Compound & System & Theory & Remark & Result \\
\hline
CH3F adsorbed on bare cubic TaN(100), distorted & coverage 0.65 per nm², intact & vdW-DF2 & the same calculation in r2SCAN+rVV10 missed its lab check; the thin slab distorts; the surface is metastable, as it has a lower form; at best metastable, as a reacted form is lower in r2SCAN+rVV10 & electronic adsorption energy ΔE$_{ads}$, exothermic negative -0.52 eV \\
cyclo[CH(CH$_{3}$)CH$_{2}$CH$_{2}$CH$_{2}$CH$_{2}$](ads) on Ru(0001) & - & RPBE//rev-vdW-DF2 & the same calculation in rev-vdW-DF2 missed its lab check & adsorbate binding energy (negative = attractive) 0.39 eV; ΔE$_{f}$ [CH$_{4}$(g)/H$_{2}$(g) reference] 5.24 eV \\
dicobalt hexacarbonyl tert-butylacetylene adsorbed on bare α-Al2O3(0001) & molecular adsorbate, areal density 0.73 nm⁻² & ωB97M-V//r²SCAN+rVV10 & not checked against measurements; a bond of the surface opens & electronic adsorption energy ΔE$_{ads}$, exothermic negative -2.07 eV \\
SbH3 adsorbed on bare Cu(111) & coverage 1.14 per nm², intact & rev-vdW-DF2 & the same calculation in r2SCAN+rVV10 missed its lab check; at best metastable, as a reacted form is lower in r2SCAN+rVV10 & electronic adsorption energy ΔE$_{ads}$, exothermic negative -0.66 eV \\
thiophene adsorbed on hydroxylated monoclinic HfO2(-111), with 2.3 terminal OH and 2.3 bridging OH per nm² & molecular adsorbate, areal density 0.76 nm⁻² & HSE06-D3//r²SCAN+rVV10 & not checked against measurements & electronic adsorption energy ΔE$_{ads}$, exothermic negative -0.99 eV \\
H$_{2}$O on a Si(100)-(2×1) slab whose dimer atoms each carry one Cl & molecular adsorbate, areal density 0.85 nm⁻² & CCSD(T)-corrected RPA+rSE//r²SCAN+rVV10 & not checked against measurements & electronic adsorption energy ΔE$_{ads}$, exothermic negative -0.32 eV \\
adsorbed Al(C$_{2}$H$_{5}$)$_{2}$I on Al-terminated Al$_{3}$Ta(110) & - & rev-vdW-DF2 & this method missed its lab check; some starts fell apart, so it may be short-lived & adsorbate binding energy (negative = attractive) -1.79 eV; formation energy referenced to solid Al and gas-phase CH$_{4}$, HI and H$_{2}$ 0.04 eV \\
butanal adsorbed on dried amorphous SiO2, with strained, exposed Si and 1.4 free OH per nm² & molecular adsorbate, areal density 0.69 nm⁻² & RPBE-D3//r²SCAN+rVV10 & the same calculation in r2SCAN+rVV10 missed its lab check; one small patch, and a learned potential made the glass; the surface is metastable, as it has a lower form; at best metastable, as a reacted form is lower in r2SCAN+rVV10 & electronic adsorption energy ΔE$_{ads}$, exothermic negative -1.02 eV \\
CoCp2 adsorbed on 4H-SiC(0001), with one OH on each top Si atom & molecular adsorbate, areal density 1.02 nm⁻² & HSE06-D3//r²SCAN+rVV10 & not checked against measurements; the gap nearly closes, so it's sensitive to the cell and method; an idealized termination & electronic adsorption energy ΔE$_{ads}$, exothermic negative -0.54 eV \\
atomic F adsorbed on bare monoclinic ZrO2(001) & coverage 0.93 per nm² & HSE06-D3//r²SCAN+rVV10 & not checked against measurements; the surface is metastable, as it has a lower form; a bond of the surface opens & electronic adsorption energy ΔE$_{ads}$, exothermic negative -3.61 eV; adsorption energy referenced to half a gas-phase F$_{2}$ molecule -2.84 eV \\
Mo((CH3)3CN)2(N(CH3)2)2 adsorbed on Si-terminated tetragonal MoSi2(112) precovered with 15.7 Si per nm² & cell cross-section 1.65 nm^2 & RPBE//rev-vdW-DF2 & the same calculation in rev-vdW-DF2 missed its lab check on clean surfaces; the surface itself rearranges; the layer rearranges into a lower form than its reference; the search may have missed a lower arrangement of the layer; the layer is metastable & adsorbate binding energy (negative = attractive) -0.37 eV \\
CH$_{3}$CH$_{2}$CH$_{3}$ on Ni-terminated delta-Ni$_{2}$Si(100) (axes b < a < c) & - & r²SCAN+rVV10//rev-vdW-DF2 & the same calculation in rev-vdW-DF2 missed its lab check & adsorbate binding energy (negative = attractive) -0.70 eV; ΔE$_{f}$ [CH$_{4}$(g)/H$_{2}$(g) reference] 0.81 eV \\
HNEtMe adsorbed on TiN(111), with a full layer of NH in the places of the next N & molecular adsorbate, areal density 1.08 nm⁻² & rev-vdW-DF2 & not checked against measurements; an idealized termination & electronic adsorption energy ΔE$_{ads}$, exothermic negative -0.40 eV \\
atomic Br adsorbed on Si-terminated Mo3Si(110) & - & r²SCAN+rVV10//rev-vdW-DF2 & the same calculation in rev-vdW-DF2 missed its lab check & adsorbate binding energy (negative = attractive) -2.97 eV; ΔE$_{f}$ [HBr(g)/H$_{2}$(g) reference] -1.28 eV \\
butanal adsorbed on diamond(100)-(2×1), with one H on each dimer atom & coverage 0.99 per nm², intact & HSE06-D3//r²SCAN+rVV10 & not checked against measurements & electronic adsorption energy ΔE$_{ads}$, exothermic negative -0.40 eV \\
CoCp2 adsorbed on Ir(111), with a quarter layer of O in fcc hollows (2×2) & molecular adsorbate, areal density 0.98 nm⁻² & r²SCAN+rVV10 & not checked against measurements & electronic adsorption energy ΔE$_{ads}$, exothermic negative -1.88 eV \\